Calculations on a shorted capacitor of wurtzite Al0.86Sc0.14N (0001) between Rh(111) electrodes (8 cation planes thick, ordered alloy with zigzag chains of the rarer cation, fcc Rh strained to fit the film, abrupt single-domain model, planes counted from the interface that the polarization points away from) with r2SCAN+rVV10 (remark: not checked against measurements) yield a DOS at the Fermi level in cation layer 7 of 0.0087 per eV per cation and a DOS at the Fermi level in cation layer 8 of 0.025 per eV per cation.
With r2SCAN+rVV10, we obtain for a surface O atom (bonded to 2 Zr, and to Ti of the adsorbate; 0.9 Å below the adsorbate-free surface's top heavy atom; one of 2 alike) beside the adsorbed product of the step O-H* + Ti(OiPr)4 → O-Ti(OiPr)3* + iPrOH on hydroxylated m-ZrO2(001) slab with 7.5 bridge-bonded OH per nm² of surface (at a coverage of 0.93/nm²) (remark: the product may have lower forms) a smallest bonded O–Zr distance of 2.07 angstrom, a maximum bond distance r_max(O–Zr) of 2.15 angstrom and an O–Ti bond length to the adsorbate of 1.98 angstrom.
With ωB97M-V/SMD//B3LYP-D4 with no outer waters, we obtain for the aqueous conversion of [La(C6H4O2)2(H2O)5]⁻ (distorted capped square antiprismatic, singlet, ligand bound by 4 phenolic O) to [La(C6H4O2)2(H2O)3]⁻ (capped octahedral, singlet, ligand bound by 4 phenolic O) (balanced by liquid water; ligand, in any protonation state: catecholate) (remark: not checked against measurements) a standard ΔG at 25 °C of -4.5 kJ mol⁻¹.
With PBEsol on HSE06 geometries, we obtain for the Zn-Al pair (Zn_Ga–Al_Ga) in α-gallium mononitride (charge 0, spin 1/2, about C1 symmetry, nucleus: Al with 4 N at 1.86 to 1.91 Å, part of the defect, 3.83 Å from the atom with the most spin) a ²⁷Al CQ of -2.72 MHz and a net unpaired spin inside the atomic Voronoi polyhedron of 0.000 electrons.
With PBEsol ΔSCF on r2SCAN+rVV10 geometries, we obtain for a Cl atom (bonded to Ta of the surface; one of 2 alike) of reacted SOCl2 (split into OS (on Ta) and 2 × Cl (on Ta)) on bare cubic TaN(100), distorted (coverage 0.65 per nm²) (remark: its lab check passed, but had no case like this; the thin slab distorts; the surface is metastable, as it has a lower form; the slab is probably too thin, so it may be 0.4 eV off; other products may be lower) an EB(Cl 2p3/2) (EF = 0, calibrated to one experimental line) of 198.28 eV.
With r2SCAN molecular dynamics, we obtain for the recoil ejection of Cl from the surface of amorphous HfO2 with 6.7 OH per nm², then modified (added HCl: 0.8 per nm²) (1.19 nm² slab at 0 K, Cl launched at 6.928 eV along the outward normal from 1.27 Å below the top atom, 1 bond to substrate Hf, single run) (remark: a learned potential made the glass) a change in potential energy ΔU at t = 8.7 fs of 0.40 eV, a change in potential energy ΔU at t = 17.7 fs of 1.02 eV, a change in potential energy ΔU at t = 26.7 fs of 1.58 eV, a change in potential energy ΔU at t = 35.7 fs of 2.03 eV, a change in potential energy ΔU at t = 46.2 fs of 2.43 eV and a change in potential energy ΔU at t = 56.7 fs of 2.77 eV.
Calculations on the surface reaction between Al(CH3)2* and WCl6* giving Al(CH3)2Cl* and WCl5* on tungsten (110) with r2SCAN+rVV10//rev-vdW-DF2 (remark: this method puts whole depositions too far uphill) yield a ΔE_rxn (species adsorbed separately) of -3.71 eV.
Calculations on a Na dopant on an In site in ordered In0.25Al0.75As (space group P-43m, #215) (ordered alloy) with DD-RSH-CAM (remark: not converged with the cell's size) yield an acceptor ionization energy (0/-) of 0.66 eV, a charge-state transition level (0/-) under the CBM of 1.59 eV, a charge-state transition level (-/2-) referenced to the VBM of 0.92 eV and a charge-state transition level (-/2-) under the CBM of 1.34 eV.
With r²SCAN, we obtain for an O atom (neighbours Zn at 2.07 Å (which has 4 O), In at 2.14 Å (6 O), In at 2.18 Å (5 O), In at 2.25 Å (5 O)) in non-crystalline In-Zn oxide of metal composition In:Zn = 2:1 (melt-quench model no. 3, without defects) (remark: not checked against measurements; a learned potential made the glass) an initial-state O 1s core-level binding energy shift relative to the O average in the defect-free film of 0.49 eV.
With PBEsol, we obtain for a single Ni adatom on the Zr(0001) surface (remark: the same calculation in r2SCAN+rVV10 missed its lab check on metal adatoms; the adatom is metastable, as it's lower once it enters or rearranges the surface) an E_ads (vs. isolated atom, negative = bound) of -5.498 eV.
Calculations on WBr4F + HF → WBr3F2 + HBr (gas-phase protonolysis) with transition-state theory with Eckart tunneling on r2SCAN-D4//ωB97X-D3(BJ) (remark: the same calculation in ωB97M-V missed its lab check on rates; strong spin-orbit coupling is left out) yield a common logarithm of the high-pressure limiting rate coefficient in cm³ molecule⁻¹ s⁻¹ at 100 °C of -12.8, a common logarithm of the high-pressure limiting rate coefficient in cm³ molecule⁻¹ s⁻¹ at 200 °C of -12.8, a common logarithm of the high-pressure limiting rate coefficient in cm³ molecule⁻¹ s⁻¹ at 300 °C of -12.8 and a common logarithm of the high-pressure limiting rate coefficient in cm³ molecule⁻¹ s⁻¹ at 400 °C of -12.8.
With PBEsol, we obtain for a single Au adatom on monolayer WSe2 under 3% of biaxial tension (remark: the same calculation in r2SCAN+rVV10 missed its lab check on metal adatoms) an E_ads (vs. isolated atom, negative = bound) of -1.039 eV.